First-principles data

At the r2SCAN+rVV10 level, the band of the O-H stretch of hydrogen-bonded OH bonded to Si (the lower in wavenumber of 2 such; one mode per cell) at the reacting site after the step O-H* + SiPh(OMe)3 → O-SiPh(OMe)2* + MeOH on α-cristobalite SiO<sub>2</sub>(101) with a single-silanol density of 4.9 nm⁻² (simulation cell of 1.6 nm²) (remark: the product may have lower forms) shows an average bond length for the stretching mode of 0.982 Å, a Cartesian harmonic force constant k coupling the two atoms along their bond of 39.6 eV/Å² and a HB length (H...O) of 1.71 Å.
According to r2SCAN+rVV10, the band of the Ge-H stretch of GeH bonded to two Ge (one mode per cell) at the reacting site after the step GeH3* → GeH* + H2(g) (at two bonded surface atoms (Ge-GeH3 and Ge-H)) on (110)-oriented silicon with hydrogen surface termination outside the reaction site (simulation cell of 1.3 nm²) (remark: the product may have lower forms) has an average bond length for the stretching mode of 1.584 Å and a Cartesian harmonic force constant k coupling the two atoms along their bond of 13.1 eV/Å².